| Crystal | Space group | Case | Functional | Remark | p contribution to the site's PAW-sphere spin magnetisation [electrons] |
|---|---|---|---|---|---|
| α-quartz SiO<sub>2</sub> | - | Ge<sub>Si</sub>–Cu<sub>i</sub> center, charge +2, spin 1/2, about C1 symmetry, nucleus: O with 2 Si at 1.63 to 1.66 Å, 2.46 Å from the atom with the most spin | HSE06 | - | 0.012 |
| o-HfO<sub>2</sub> | Pca2<sub>1</sub> | F<sub>O</sub>–Si<sub>Hf</sub> center, charge 0, spin 1/2, on the O site with 3 Hf at a mean 2.10 Å, about C1 symmetry, nucleus: O with 1 Si at 1.72 Å and 3 Hf at 2.27 to 2.33 Å, 1.72 Å from the atom with the most spin | HSE06 | this charge is never the stable one; the electron may be partly the host's own | 0.035 |
| beta-Ga<sub>2</sub>O<sub>3</sub> | C2/m | Be<sub>Ga</sub>–Li<sub>i</sub> center, charge +1, spin 1/2, on the Ga site with 4 O at a mean 1.84 Å, about Cs symmetry, nucleus: O with 1 Li at 1.97 Å and 2 Ga at 2.07 to 2.08 Å, with the most spin | HSE06 | - | 0.681 |
| AlN | - | Zn<sub>Al</sub>–Zr<sub>Al</sub> center, charge +1, spin 1/2, about Cs symmetry, nucleus: N with 4 Al at 1.89 to 1.90 Å, 2.92 Å from the atom with the most spin | HSE06 | - | 0.034 |
| alpha-Al<sub>2</sub>O<sub>3</sub> | - | C<sub>Al</sub>–Ca<sub>Al</sub> center, charge -3, spin 1/2, about C1 symmetry, nucleus: O with 3 Al at 1.75 to 1.83 Å, 2.4 Å from the atom with the most spin | HSE06 | - | 0.046 |